Calculated properties

| Compound | System | Method | Remark | Energy of the up-polarized state relative to the down-polarized state [J/m2] |
|---|---|---|---|---|
| wurtzite-phase Al₀.₆₇Sc₀.₃₃N (0001) layer between two grounded Ti-terminated TiN (111) contacts | 8 cation planes thick, ordered alloy with zigzag chains of the rarer cation, rock-salt TiN strained to fit the film, abrupt single-domain model, with 1 N removed and 1 O added for each outermost cation at its top interface | RPBE on r2SCAN+rVV10 geometries | not checked against measurements; the electrode is strained by up to 5.6% | -1.04 |
| a shorted capacitor of polar (Pca21) Hf0.5Zr0.5O2 (001) between RuAl(110) electrodes | 8 cation planes thick, ordered alloy, CsCl-type RuAl strained to fit the film, abrupt single-domain model, polarization counted from cubic fluorite, with 1/2 O removed and 1/2 F added for each outermost cation at its top interface | PBEsol with a finer k-mesh on r2SCAN+rVV10 geometries | not checked against measurements | -0.24 |